crystal & system & functional & remark & result \\
\hline
amorphous SiO2 surface carrying 4.1 × 10¹⁴ OH/cm² & band of the antisymmetric C-H stretch of CH3 bonded to Si (4 modes per cell) at the reacting site after the step O-H* + O-SiMe2(NMe2)* → (O)2SiMe2* + HNMe2 (earlier: SiMe2(NMe2)2 binds at O-H and loses NMe2 as HNMe2), cell area 1.5 nm² & PBEsol & one small patch, and a learned potential made the glass; the product may have lower forms & mean internuclear distance r of the bonds taking part in the stretch 1.103 Å \\
adsorbed Ta(NH)I5 on ε-TaN(10-11) (N termination) & - & RPBE//rev-vdW-DF2 & the same calculation in rev-vdW-DF2 missed its lab check; a pose with a barely broken bond is lower; some starts fell apart, so it may be short-lived & ΔEf [Ta(s), HI(g), NH3(g), H2(g) reference] -4.98 eV \\
amorphous In-Ga oxide (In:Ga = 3:1) & O atom (neighbours In at 2.09 Å (which has 5 O), In at 2.11 Å (6 O), In at 2.20 Å (6 O); 2.98 Å from the defect) at an O vacancy holding one H (charge -1; as H on metal; the missing O was bonded to 3 In and 1 Ga; nearest metals In at 2.1 Å, Ga at 2.2 Å, In at 2.5 Å, In at 2.7 Å and In at 3.7 Å) & LAK on r2SCAN geometries & such values missed their lab check; a learned potential made the glass; it may ionize in a larger cell; metals trap two of the electrons, and in HSE06 such forms are almost never as stable as charge +1 & ¹⁷O quadrupole coupling C_Q (eQV_zz/h) 5.25 MHz; quadrupolar asymmetry parameter ηQ 0.36 \\
silicon (100) surface (2×1) whose dimers each carry one hydrogen atom and one OH group, with all the groups on the same side of the row & C atom (bonded to H, O and 2 C) of intact adsorbed AlMe2(OiPr), 0.85 nm⁻² coverage & PBEsol ΔSCF on r2SCAN+rVV10 geometries & not checked against measurements & C 1s binding energy shift relative to C bonded to H, O and 2 C in gas-phase AlMe2(OiPr) -1.49 eV \\